Q: What does r2SCAN with semicore states give for an O atom (bonded to 2 Ga and 1 Zn at 1.88 to 2.00 Å) in a-InGaZnO4 cooled at a rate of 270 × 10¹² K/s (defect-free quenched configuration #7) (remark: such values missed their lab check; a learned potential made the glass)?
A: The ¹⁷O C_Q is 4.90 MHz.

Q: What does HSE06 on r2SCAN geometries give for an O atom (bonded to 3 In; 3.40 Å from the defect) at an O vacancy (charge +2; the missing O was bonded to 2 In, 1 Ga and 1 Zn; nearest metals Zn at 2.0 Å, Ga at 2.4 Å, In at 2.4 Å, In at 2.4 Å and Zn at 3.2 Å) in a-In–Ga–Zn–O with cation ratio In:Ga:Zn = 2:1:2 (remark: such values missed their lab check; a learned potential made the glass; includes a lasting rearrangement of the glass)?
A: The ¹⁷O C_Q is 5.26 MHz.

Q: What does r²SCAN give for an O atom (bonded to 3 In and 1 Zn; 3.38 Å from the defect) at an O vacancy (charge +2; the missing O was bonded to 2 In and 2 Zn; nearest metals In at 2.2 Å, In at 2.3 Å, Zn at 2.4 Å, Zn at 2.8 Å and Zn at 3.0 Å) in a-In–Ga–Zn–O with cation ratio In:Ga:Zn = 3:1:1 (remark: such values missed their lab check; a learned potential made the glass)?
A: The ¹⁷O C_Q is -2.01 MHz and the electric field gradient asymmetry parameter is 0.47.

Q: What does r²SCAN give for an O atom (bonded to 2 In and 1 Ga; 3.39 Å from the defect) at interstitial H (charge +1; as a hydroxyl; nearest metals In at 2.5 Å, In at 2.7 Å, In at 2.7 Å, In at 2.9 Å and In at 3.0 Å) in amorphous In-Ga-O with In:Ga = 3:1 (remark: such values missed their lab check; a learned potential made the glass; includes a lasting rearrangement of the glass)?
A: The ¹⁷O C_Q is 5.47 MHz and the electric field gradient asymmetry parameter is 0.07.

Q: What does LAK on r2SCAN geometries give for an O atom (bonded to 1 In, 1 Ga and 1 Zn; 2.69 Å from the defect) at an O vacancy (charge +2; the missing O was bonded to 3 In; nearest metals In at 2.3 Å, In at 2.5 Å, In at 2.7 Å, Ga at 3.3 Å and Ga at 3.9 Å) in a-In–Ga–Zn–O with cation ratio In:Ga:Zn = 1:2:1 (remark: such values missed their lab check; a learned potential made the glass)?
A: The ¹⁷O C_Q is 5.27 MHz.

Q: What does r²SCAN give for an O atom (bonded to 2 In, 1 Ga and 1 Zn; 3.23 Å from the defect) at an O vacancy (charge +2; the missing O was bonded to 1 In and 2 Zn; nearest metals In at 2.1 Å, Zn at 2.3 Å, Zn at 3.0 Å, Ga at 3.3 Å and Zn at 3.4 Å) in a-In–Ga–Zn–O with cation ratio In:Ga:Zn = 1:3:6 (remark: such values missed their lab check; a learned potential made the glass)?
A: The ¹⁷O C_Q is -3.85 MHz and the electric field gradient asymmetry parameter is 0.24.

Q: What does LAK on r2SCAN geometries give for an O atom (bonded to 1 In and 2 Ga; 3.47 Å from the defect) at interstitial H (charge +1; as a hydroxyl; nearest metals Ga at 2.5 Å, Ga at 2.6 Å, In at 2.7 Å, Ga at 2.7 Å and In at 2.9 Å) in amorphous In-Ga-O with In:Ga = 1:2 (remark: such values missed their lab check; a learned potential made the glass; includes a lasting rearrangement of the glass)?
A: The ¹⁷O C_Q is 3.91 MHz.

Q: What does r²SCAN give for an O atom (bonded to 3 Ga; 2.73 Å from the defect) at an O vacancy holding one H (charge -1; as H on metal; the missing O was bonded to 2 Ga and 2 Zn; nearest metals Ga at 1.4 Å, Ga at 1.7 Å, Ga at 2.1 Å, Ga at 3.0 Å and Ga at 3.6 Å) in amorphous Ga-Zn-O with Ga:Zn = 5:1 (remark: such values missed their lab check; a learned potential made the glass; metals trap two of the electrons, and in HSE06 such forms are almost never as stable as charge +1)?
A: The ¹⁷O C_Q is 6.01 MHz and the electric field gradient asymmetry parameter is 0.47.

Q: What does HSE06 on r2SCAN geometries give for an O atom (bonded to 2 In, 1 Ga and 1 Zn; 3.32 Å from the defect) at an O vacancy holding two H (charge +2; as one H on metal and a hydroxyl; the missing O was bonded to 3 In; nearest metals In at 2.0 Å, In at 2.3 Å, In at 2.6 Å, In at 2.9 Å and In at 3.3 Å) in a-In–Ga–Zn–O with cation ratio In:Ga:Zn = 5:1:6 (remark: such values missed their lab check; a learned potential made the glass)?
A: The ¹⁷O C_Q is 2.11 MHz.

Task: estimate the r²SCAN result for an O atom (bonded to 3 In and 1 Zn; 3.74 Å from the defect) at an O vacancy holding two H (charge +2; as one H on metal and a hydroxyl; the missing O was bonded to 3 In and 1 Zn; nearest metals Zn at 2.1 Å, In at 2.1 Å, In at 2.2 Å, In at 2.7 Å and Zn at 2.8 Å) in amorphous In-Zn oxide (In:Zn = 1:3) (remark: such values missed their lab check; a learned potential made the glass).
Answer: ¹⁷O C_Q -1.56 MHz and electric field gradient asymmetry parameter 0.45

Task: estimate the HSE06 on r2SCAN geometries result for an O atom (bonded to 1 In and 3 Zn; 3.72 Å from the defect) at an O vacancy (charge +2; the missing O was bonded to 1 Ga and 3 Zn; nearest metals Zn at 1.8 Å, Zn at 2.3 Å, Zn at 2.3 Å, Ga at 2.3 Å and Ga at 3.2 Å) in a-In–Ga–Zn–O with cation ratio In:Ga:Zn = 1:1:4 (remark: such values missed their lab check; a learned potential made the glass; includes a lasting rearrangement of the glass).
Answer: ¹⁷O C_Q 4.32 MHz

Task: estimate the HSE06 on r2SCAN geometries result for an O atom (bonded to 1 Ga and 3 Zn; 3.26 Å from the defect) at an O vacancy (charge 0; the missing O was bonded to 1 In, 1 Ga and 2 Zn; nearest metals Ga at 1.7 Å, Zn at 1.9 Å, Zn at 2.0 Å, In at 2.9 Å and Ga at 3.2 Å) in amorphous In-Ga-Zn oxide (In:Ga:Zn = 4:2:3) (remark: such values missed their lab check; a learned potential made the glass).
Answer: ¹⁷O C_Q 2.57 MHz